Simulation summary

According to DFT-r2SCAN, an In atom (bonded to 4 O; 2.13 Å from the defect) at an O vacancy holding one H (charge +1; as H on metal; the missing O was bonded to 2 In and 1 Ga; nearest metals Ga at 1.7 Å, In at 2.1 Å, Zn at 3.3 Å, In at 3.4 Å and In at 3.6 Å) in amorphous InGaZnO4 of low density (4.75 g/cm³) (remark: such values missed their lab check, which had only other elements; a learned potential made the glass; includes a lasting rearrangement of the glass; the sign means little, as η is near 1) has a quadrupole coupling C_Q of ¹¹⁵In of -381 MHz and a field-gradient asymmetry η of 0.93.